- BrI2PZn3 in Pm, no. 6, neutral I vacancy defect (2-fold site), 28-site supercell: HSE mean radial shift ⟨Δr⟩ of the defect's first neighbours (negative if inward) 0.028 Å, largest host-atom relaxation distance 0.553 Å
- AlLa2Pd3Si4 in P-4m2, no. 115, neutral Si antisite on the Pd site (5-fold site), 30-site supercell: r²SCAN mean radial shift ⟨Δr⟩ of the defect's first neighbours (negative if inward) -0.007 Å, largest host-atom relaxation distance 0.146 Å
- N6Nb3TiZr2 in P3m1, no. 156, neutral Zr vacancy defect (site 2 of 2), 48-site supercell: r²SCAN mean radial shift ⟨Δr⟩ of the defect's first neighbours (negative if inward) 0.053 Å, largest host-atom relaxation distance 0.064 Å
- Mg2O4Zr in C2/m, no. 12, neutral Zr vacancy defect, 42-site supercell: HSE mean radial shift ⟨Δr⟩ of the defect's first neighbours (negative if inward) 0.194 Å, largest host-atom relaxation distance 0.263 Å
- AuC2Mn4Si in P-6m2, no. 187, neutral Si antisite on the Mn site (site 1 of 2), 32-site supercell: r²SCAN mean radial shift ⟨Δr⟩ of the defect's first neighbours (negative if inward) -0.023 Å, largest host-atom relaxation distance 0.089 Å
- AlN6Sc4Y in Pm, no. 6, neutral N vacancy defect (next to 1 Al and 5 Sc), 24-site supercell: r²SCAN mean radial shift ⟨Δr⟩ of the defect's first neighbours (negative if inward) 0.084 Å, largest host-atom relaxation distance 0.297 Å
- HfFe2Al in P4/mmm, neutral Hf vacancy, 32-atom cell: r²SCAN mean radial shift ⟨Δr⟩ of the defect's first neighbours (negative if inward) -0.340 Å, largest host-atom relaxation distance 0.341 Å
- Al2Ga4P3Sb3 in P3m1, no. 156, neutral Al vacancy defect (next to 3 P and 1 Sb), 36-site supercell: r²SCAN mean radial shift ⟨Δr⟩ of the defect's first neighbours (negative if inward) -0.488 Å, largest host-atom relaxation distance 2.038 Å
- Pd2Si2Zr in Cmc21, no. 36, neutral Si vacancy defect (5-fold site), 30-site supercell: r²SCAN mean radial shift ⟨Δr⟩ of the defect's first neighbours (negative if inward) -0.120 Å, largest host-atom relaxation distance 0.346 Å
- La5Zn2Sn in I4/mcm, neutral Sn-on-Zn antisite, 32-atom cell: r²SCAN mean radial shift ⟨Δr⟩ of the defect's first neighbours (negative if inward) 0.084 Å, largest host-atom relaxation distance 0.203 Å
- GaIn4Sc5 in P4/mmm, no. 123, neutral In antisite on the Ga site, 40-site supercell: r²SCAN mean radial shift ⟨Δr⟩ of the defect's first neighbours (negative if inward) 0.049 Å, largest host-atom relaxation distance 0.076 Å
- infinite-layer BaCuO2, neutral O vacancy defect, 32-site supercell: r²SCAN mean radial shift ⟨Δr⟩ of the defect's first neighbours (negative if inward) 0.066 Å, largest host-atom relaxation distance 0.168 Å
- Nb3MoN4 in P-6m2, neutral Mo vacancy, 32-atom cell: r²SCAN mean radial shift ⟨Δr⟩ of the defect's first neighbours (negative if inward) 0.077 Å, largest host-atom relaxation distance 0.083 Å
- Al5As4InP2 in P1, no. 1, neutral As vacancy defect (site 3 of 4), 24-site supercell: r²SCAN mean radial shift ⟨Δr⟩ of the defect's first neighbours (negative if inward) -0.107 Å, largest host-atom relaxation distance 0.773 Å
- CuSb2Sn in I-42d, no. 122, neutral Cu vacancy defect, 32-site supercell: GGA-PBEsol mean radial shift ⟨Δr⟩ of the defect's first neighbours (negative if inward) -0.328 Å, largest host-atom relaxation distance 0.332 Å
- PSc6Se2Te3 in C2/m, no. 12, neutral Te antisite on the Se site, 36-site supercell: r²SCAN mean radial shift ⟨Δr⟩ of the defect's first neighbours (negative if inward) 0.125 Å, largest host-atom relaxation distance 0.137 Å